Crystal	System	Functional	Wiberg bond order from Ta to the ligand's phosphoryl O	Lowest Ta–hydroxide bond order (Wiberg)	Maximum tantalum–hydroxide bond order (Wiberg)	Minimum tantalum–water Wiberg bond index	Maximum Ta–OH₂ Wiberg bond index
[Ta(HPO4)(OH)3(H2O)2] in aqueous solution	distorted octahedral, singlet, ligand bound by 1 phosphoryl O, protonated at phosphoryl O; ligand, in any protonation state: phosphate	ωB97M-V/SMD//B3LYP-D4 with no outer waters	0.75	0.97	1.02	0.31	0.39